Simulation summary

crystal	symmetry	system	method	remark	surface energy [J/m²]
(0001) ilmenite-type CoTiO3 surface	-	-	r2SCAN meta-GGA	-	0.9
(111) MgCo surface	Fd-3m	-	r2SCAN meta-GGA	-	1.1
(001) NbPdB surface	Pnma	-	r2SCAN meta-GGA	-	2.6
(110) PbZrF6 surface	Cmme	-	r2SCAN meta-GGA	-	0.4
Y3AlS6	Cmc21	(021) surface	r²SCAN+rVV10	-	0.8
(103) Nb5Si3 surface	I4/mcm	-	GGA-PBEsol	-	2.8
(110) Ag16In7B8AsS32 surface	I-4	-	r2SCAN meta-GGA	-	0.3
(211) HfZn2Al surface	P4/mmm	-	GGA-PBEsol	-	2.0
(001) stannite Cu2CdSnTe4 surface	-	-	r²SCAN+rVV10	may be polar	0.9
(110) Sr6Al7O16 surface	I-43d	-	r2SCAN meta-GGA	-	1.2
(211) Zr4SiAs surface	P4/mcc	-	r2SCAN meta-GGA	-	1.9
Ca3ZnAl4O10	Pca21	(101) surface	r2SCAN meta-GGA	perhaps lowered by a distortion	1.5